Computed values

- CdMg3STe3 in R3m: PBEsol hole effective mass (harmonic mean over directions) 0.372 m0, modulus of rigidity (Hill average) 13.30 GPa, modulus of elasticity (Hill average) 36.05 GPa, elastic tensor component C11 64.78 GPa, elastic tensor component C12 34.40 GPa
- Zr4Ta4Ag3Au in #107: r2SCAN enthalpy of formation -0.13 eV per atom
- ZnHfN2 in P3m1: PBEsol on HSE06 bands with spin–orbit coupling mean mobility of electrons over crystal directions at room temperature 27.13 cm² V⁻¹ s⁻¹, basal-plane electron mobility at room temperature 33.37 cm² V⁻¹ s⁻¹, c-axis component of the electron mobility tensor at room temperature 14.63 cm² V⁻¹ s⁻¹, one-third of the trace of the hole mobility tensor at room temperature 126.5 cm² V⁻¹ s⁻¹, μh in the basal plane at room temperature 159.1 cm² V⁻¹ s⁻¹, c-axis μp at room temperature 61.16 cm² V⁻¹ s⁻¹
- Na2Li2SnO4 in #12, [100] axis strained uniaxially by -1.5%: HSE06 calculated minimum direct band gap 3.909 eV
- IrO2 in P42/mnm, -2.4% biaxial strain in the (110) plane: mBEEF electronic density of states near the Fermi level (within about 0.2 eV) 0.460 states/eV per atom
- CaZr2Ir2 in #139, (001) biaxial strain, ε∥ = +3%, ε⊥ = 0: PBEsol electronic density of states near the Fermi level (within about 0.2 eV) 0.774 states/eV per atom, E_strain 31.16 meV per atom, average in-plane stress (tensile positive) 7.116 GPa
- HgZn2SSe2 in #156: r2SCAN electron band mass 0.08 m0
- LaRh2PtB in #123: r2SCAN ρλ figure of merit for c-axis transport 69.86 10⁻¹⁶ Ω m²
- In2AsN in P4/mmm, at 4 GPa: PET-OMat-S (machine-learned potential) (remark: without LO-TO splitting) highest Γ-point phonon frequency 258 cm⁻¹
- Ag2HgGeTe4 in #121: PBEsol lowest ω_opt(Γ) (< 0 if imaginary) 23.07 cm⁻¹, average lattice thermal conductivity at room temperature 1.191 W m-1 K-1, κ_lat ⊥ c at room temperature 1.211 W m-1 K-1, average κL at room temperature (isotopically pure) 1.199 W m-1 K-1
- NaAg3HfSe4 in P-43m: r2SCAN V/N 27.9 Å^3/atom
- ScAlN2 in P4/mmm: PBEsol V/N 9.9 Å^3/atom
- ordered Cs0.5Rb0.5GeF3 in #6: PBEsol θD^el 162.9 K
- Y2Ir2Li in Immm: N12 electronic density of states near the Fermi level (within about 0.2 eV) 0.438 states/eV per atom
- PdAuIn4 in P4/mmm: PET-OMat-S (machine-learned potential) lowest ω_opt(Γ) (< 0 if imaginary) 69.97 cm⁻¹
- AlN in Fm-3m, -3% biaxial strain in the (110) plane: AM05 calculated E_gap 3.97 eV [measured: unstrained AlN (phase not stated): band gap = 6.2 eV (298 K, second group's measurement, ±0.1 eV, optical absorption)]
- SrCuSi in P-6m2: r2SCAN V/N 22.6 Å^3/atom
- CrNbC2 in #25: MACE-MPA-0 (machine-learned potential) modulus of rigidity (Hill average) 128.0 GPa, modulus of elasticity (Hill average) 339.5 GPa, Poisson's ratio from the Hill-averaged bulk and shear moduli 0.326, polycrystalline longitudinal sound velocity 8.430 km/s, transverse acoustic velocity vT in polycrystalline form 4.282 km/s, θD^el 662.2 K
- In2GaP3 in #119, at 8 gigapascals: LDA V/N 21.2 Å^3/atom
- AlB4N5 in #44, (001)-plane biaxial strain: -1%: PBEsol V/N 6.6 Å^3/atom
- galena (PbS) in #225: rVV10 crystal density 7.234 g/cc, mean nearest-neighbour distance 3.017 Å, cell length a 6.034 Å, ⟨dNN⟩ (Pb site, 2-fold coordination) 3.017 Å [measured: density = 7.61 g/cm³ (298 K), a = 5.92 Å (NaCl type, 298 K)]
- LiCaBN2 in #119: N12 electron band mass 0.58 m0
- Be4SiC3N8 in #5: r2SCAN orientationally averaged electronic relative permittivity εr,∞ 3.639, n∞ (orientational average) 1.908
- Mg3Hf3Ir3In2Ga in Imm2: HSE06 Γ-point frequency of the computational cell's topmost phonon branch 325.8 cm⁻¹, energy of mixing ΔE_mix (reference states: MgHfIrIn and MgHfIrGa, both in space group F-43m) 2.269 meV per atom
- ordered Hg0.25Zn0.5Cd0.25S0.25Se0.75 in #8, (001)-plane biaxial strain: +1.5%: AM05 E_strain 2.526 meV per atom, average in-plane stress (tensile positive) 1.123 GPa
- La2SiO5 in #141: HISS+SOC calculated E_gap 4.44 eV [measured: La2SiO5 (P21/c): optical gap = 4.94 eV (undoped, indirect-allowed Tauc plot, diffuse reflectance)]
- BaCu2 in #227, in the unit cell of BaPd2: HSE06 calculated E_gap 0.00 eV
- VPtSSe3 in #6: HSE06+D3(BJ) magnetization M 0.17 μB/atom
- Cd2Fe3Si in #166: WC electronic density of states near the Fermi level (within about 0.2 eV) 0.800 states/eV per atom, spin polarization near the Fermi level -56.47 %, highest spin magnetic moment among all atomic sites 2.124 Bohr magnetons
- Ta2TiNb3 in #166: PET-OMat-S (machine-learned potential) modulus of rigidity (Hill average) 43.12 GPa, modulus of elasticity (Hill average) 119.1 GPa, elastic tensor component C11 242.9 GPa, elastic tensor component C12 156.8 GPa, elastic tensor component C13 116.1 GPa, elastic tensor component C33 245.9 GPa
- MoRu2Ni in P-6m2, at 4.5 GPa: r2SCAN electronic density of states near the Fermi level (within about 0.2 eV) 1.238 states/eV per atom, Fermi-surface average of vF 3.275 10⁵ m/s, intraband plasma frequency ωp (isotropic average) 6.134 eV, intraband plasma energy for polarisation parallel to the basal plane 6.432 eV, intraband plasma frequency ωp (E ∥ c) 5.489 eV, orientation-averaged ρλ product 5.718 10⁻¹⁶ Ω m²
- Sr2Ca2Bi2S in #139: PET-OMat-S (machine-learned potential) lowest ω_opt(Γ) (< 0 if imaginary) 47.05 cm⁻¹